Formula & Functional & Remark & Barrier to pass through the sheet from its deepest site [eV] \\
\hline
isolated Pt atom on a suspended pristine 1T-HfSe$_2$ monolayer & rev-vdW-DF2 on r2SCAN+rVV10 geometries & not checked against measurements & 1.33 \\
one Ga atom on free-standing monolayer 1T-HfS2 with two S vacancies, one in each face and as close as they can be & rev-vdW-DF2 on r2SCAN+rVV10 geometries & not checked against measurements; may not be converged; assumes that the spin changes freely & 0.61 \\
one W atom on free-standing monolayer 1H-MoS2 with two neighbouring empty S columns & rev-vdW-DF2 on r2SCAN+rVV10 geometries & not checked against measurements; leaving the opening costs more; at its deepest site the atom has taken the place of one Mo, which it pushed off & 1.95 \\
single Nb atom on freestanding 1T-SnS$_2$ monolayer with one S vacancy in the top S layer & HSE06+rVV10 on r2SCAN+rVV10 geometries & not checked against measurements; may not be converged & 2.85 \\
single Sn atom on freestanding 1T-PtSe$_2$ monolayer with two Se vacancies at nearest sites on opposite faces & rev-vdW-DF2 on r2SCAN+rVV10 geometries & not checked against measurements; leaving the opening costs more & 1.22 \\
single Sc atom on freestanding 1T-PtSe$_2$ monolayer with two Se vacancies at nearest sites on opposite faces & rev-vdW-DF2 on r2SCAN+rVV10 geometries & not checked against measurements; may not be converged; leaving the opening costs more; a lower state that displaces an atom of the sheet isn't counted & 0.51 \\
one Ag atom on free-standing pristine monolayer 1H-MoS2, at 2% biaxial tension & r2SCAN+rVV10 & not checked against measurements & 4.75 \\
one Ta atom on free-standing monolayer 1H-MoTe2 with O in place of one Te of the upper face & r2SCAN+rVV10 & not checked against measurements; the top is a crossing of two electronic states; the path crosses beside the opening & 4.72 \\
single Zr atom on freestanding 1T-PtSe$_2$ monolayer with two Se vacancies at nearest sites on opposite faces & rev-vdW-DF2 on r2SCAN+rVV10 geometries & not checked against measurements; may not be converged; assumes that the spin changes freely; leaving the opening costs more; at its deepest site the atom has taken the place of one Pt, which it pushed off; a lower state that displaces an atom of the sheet isn't counted & 1.20 \\
one Y atom on free-standing monolayer 1H-MoSe2 with O in place of one Se of the upper face & r2SCAN+rVV10 & not checked against measurements; assumes that the spin changes freely & 2.73 \\
one antimony atom on free-standing monolayer 1H-MoTe$_2$ with one molybdenum vacancy & RPBE on r2SCAN+rVV10 geometries & not checked against measurements; leaving the opening costs more & 2.01 \\
single Zn atom on freestanding GaS monolayer with one S vacancy in the top S layer & RPBE on r2SCAN+rVV10 geometries & not checked against measurements; a lower state that displaces an atom of the sheet isn't counted & 0.78 \\
one Sc atom on free-standing monolayer 1T-TiS2 with two S vacancies, one in each face and as close as they can be & r2SCAN+rVV10 & not checked against measurements; the empty opening is metastable; assumes that the spin changes freely; at its deepest site the atom has taken the place of one Ti, which it pushed off & 1.27 \\